{"formula": "TaCu2", "sg": "Fd-3m, #227", "case": "+1.6% biaxial strain in the (110) plane", "xc": "OFR2", "density of states within about 0.2 eV of the Fermi level [states/eV per atom]": 1.799}
{"formula": "TiRh", "sg": "P4/mmm, #123", "xc": "SCAN", "density of states within about 0.2 eV of the Fermi level [states/eV per atom]": 1.073, "mean Fermi velocity [10⁵ m/s]": 3.688}
{"formula": "V5P6", "sg": "Cmmm", "xc": "SOGGA", "magnetic moment [μB/atom]": 0.09}
{"formula": "Co3Ga2SnGe", "sg": "C2/c", "case": "spins ferromagnetic", "xc": "r2SCAN+rVV10", "remark": "doubtful: it includes the strain energy of another functional's geometry", "formation energy [eV/atom]": -0.06}
{"formula": "Hf4Si2GeZn", "sg": "P-6m2, #187", "xc": "HISS", "density of states within about 0.2 eV of the Fermi level [states/eV per atom]": 0.478}
{"formula": "Sr2TcO4", "sg": "I4/mmm", "xc": "r2SCAN+rVV10", "density of states within about 0.2 eV of the Fermi level [states/eV per atom]": 0.309}
{"formula": "Ta2WS4Se2", "sg": "P3m1, #156", "xc": "DFT-LDA", "remark": "doubtful: it includes the strain energy of another functional's geometry", "formation energy [eV/atom]": -1.01}
{"formula": "BaSr2CaS4", "sg": "Cmmm", "xc": "PBE0", "computed smallest direct gap [eV]": 3.991}
{"formula": "Sc3Ga2Al2N7", "sg": "R3m, #160", "case": "+1.2% uniaxial strain along [11-20]", "xc": "DFT (PBEsol)", "computed band gap [eV]": 0.63}
{"formula": "RuFe3Ga4", "sg": "P4/mmm, #123", "xc": "PBEsol+DMFT", "largest lasting moment of a d shell in the paramagnet [μB]": 0.855, "largest instantaneous moment of a d shell [μB]": 1.880, "mass enhancement of the quasiparticles": 1.877}
{"formula": "GaScAl2N4", "sg": "I-4m2", "xc": "optB88-vdW", "volume [Å³/atom]": 9.8}
{"formula": "Sn2Si2CGe3", "sg": "Cmm2, #35", "xc": "DFT-LDA", "density of states within about 0.2 eV of the Fermi level [states/eV per atom]": 0.161}